silicon carbide (P6$_{3}$mc), 6H polytype, [0001] uniaxial tension, all other stress components zero
functional: DFT-r2SCAN
ε$_{trans}$ (⊥ load, ⊥ [2$\bar{1}$$\bar{1}$0]) at ε$_{axial}$ = +15%: -0.4 %
ε$_{trans}$ (⊥ load, ⊥ [2$\bar{1}$$\bar{1}$0]) at ε$_{axial}$ = +15.7%: -0.4 %
ε$_{trans}$ (⊥ load, ⊥ [2$\bar{1}$$\bar{1}$0]) at ε$_{axial}$ = +16.2%: -0.4 %
ε$_{trans}$ (⊥ load, ⊥ [2$\bar{1}$$\bar{1}$0]) at ε$_{axial}$ = +16.9%: -0.4 %
ε$_{trans}$ (⊥ load, ⊥ [2$\bar{1}$$\bar{1}$0]) at ε$_{axial}$ = +17.5%: -0.3 %

molybdenum (Im$\bar{3}$m), ordered substitutional alloy with Pt occupying 1/16 of the Mo sites, charge-neutral Mo$_{15}$Pt cell with Pm-3m symmetry, uniaxial tensile loading along [100], all other stress components relaxed to zero
functional: DFT-r2SCAN
[010] lateral strain at a longitudinal tensile strain of 1%: -0.3 %
[010] lateral strain at a longitudinal tensile strain of 2.5%: -0.7 %
[010] lateral strain at a longitudinal tensile strain of 5%: -1.4 %
[010] lateral strain at a longitudinal tensile strain of 7.5%: -2.2 %
[010] lateral strain at a longitudinal tensile strain of 10%: -2.9 %
[010] lateral strain at a longitudinal tensile strain of 11.2%: -3.4 %